When a V2AlC(0001) contact to Sb2S3(101) is calculated with r2SCAN+rVV10 with HSE06 band edges (remark: this method failed a lab check: a barrier's change between two metals on one substrate), the n-type Schottky barrier height is 1.05 eV and the p-type Schottky barrier height is 0.74 eV.
We ran r2SCAN+rVV10 on the PdCoO2(01−12) (delafossite type)–Sn(100) interface and found that its interfacial separation is 1.92 angstrom.
We ran r2SCAN on F as an interstitial at the interface of Sc3Si5(11-20) on Si(001) (1.12×10¹⁴ per cm²) (remark: another sort of site lies lower; an idealized interface; this method failed its lab check) and found that its E_seg (from bulk Si) is -2.30 eV, its segregation energy E_seg from the Sc3Si5 interior is -0.61 eV, its transfer energy from bulk Si to bulk Sc3Si5 is -1.69 eV and its ΔSBH for electrons (doped − undoped) is 0.10 eV.
When the PbSe(110)/As2Se3(010) heterointerface is calculated with r2SCAN+rVV10 with HSE06 band edges, the VBM of PbSe relative to As2Se3 is 1.14 eV.